First-principles data

crystal & space group & functional & result \\
\hline
Al5 Sc1 Ti2 & I4/mmm, #139 & r2SCAN & unscreened Drude plasma energy 3.61 eV; lowest principal unscreened plasma frequency 3.05 eV; energy of the lowest-lying plasmon 16.27 eV; Q$_{LSP}$ (−ε′/ε″) at 633 nm 0.09; solar energy absorption of an opaque layer 41 %; luminous transmittance of a 10 nm thick film 21 % \\
Cu1 In5 S4 Se4 & P-42m, #111 & GW (G0W0@r2SCAN) & Z$_{VBM}$ 0.66; quasiparticle renormalization factor Z at the CBM 0.76 \\
Sc2Pt2GaAl3 & Cm & r2SCAN & principal EFG component V$_{zz}$ at the Ga site 3.03 ×10²¹ V/m²; η$_{Q}$(Ga) 0.19; magnitude of C$_{Q}$(Ga) 12.5 MHz; maximum gallium nuclear quadrupole resonance (NQR) frequency 6.29 MHz \\
Au1 Mg8 Rh2 & C2/m, #12 & r2SCAN & B$_{0}$ 66 GPa \\
LaSnSe & I4/mmm & r2SCAN+rVV10 & R(450 nm) 37 %; R(550 nm) 33 %; R(633 nm) 36 %; R(650 nm) 41 % \\
Nb3 Pb1 S6 & P6$_{3}$/mcm, #193 & r2SCAN & single-crystal elastic constant C11 164 GPa; single-crystal elastic constant C12 47.1 GPa; single-crystal elastic constant C13 26.4 GPa; single-crystal elastic constant C33 106 GPa; single-crystal elastic constant C44 28.1 GPa \\
Sr2Rh3PdSb4 & P-4m2 & r2SCAN & ε$_{2}$^inter(0.5 eV) 58; ε$_{2}$^inter(0.75 eV) 43; ε$_{2}$^inter(1 eV) 31; ε$_{2}$^inter(1.25 eV) 23; ε$_{2}$^inter(1.5 eV) 13; ε$_{2}$^inter(2 eV) 8.0 \\
Ho1 O6 Re1 Sr2 & Fm-3m, #225 & r2SCAN & Sr 4d partial density of states at the Fermi level per eV per Sr atom 0.072; Ho 5d partial density of states at the Fermi level per eV per Ho atom 0.042; Re 5d partial density of states at the Fermi level per eV per Re atom 1.94; O 2p partial density of states at the Fermi level per eV per O atom 0.19 \\
Ba2ReO5 & Pnma & r2SCAN & linear pressure coefficient of E$_{g}$ -16.2 meV/GPa; calculated hydrostatic deformation potential of the gap (dE_g/dlnV) 1.39 eV; calculated slope of the minimum direct gap vs. ln(V/V$_{0}$) 1.39 eV; fractional change in magnetic moment per fractional change in volume 0.57; modulus of hydrostatic compression 86.0 GPa \\
Cu1 F8 K2 & C2/m, #12 & r2SCAN with spin–orbit coupling & orbital moment of Cu with magnetisation in the [0.53 0 1] direction 0.008 Bohr magnetons; Cu orbital moment for magnetization along [3 0 −2] 0.039 Bohr magnetons \\
Ga6 Hf1 Sc5 & Immm, #71 & r2SCAN & Bader partial charge averaged over Sc sites 1.36 e; Bader partial charge averaged over Hf sites 0.94 e; Bader partial charge averaged over Ga sites -1.29 e \\
Na4Ni5O10 & P-1 & r2SCAN+U & volume 10.2 Å³ per atom \\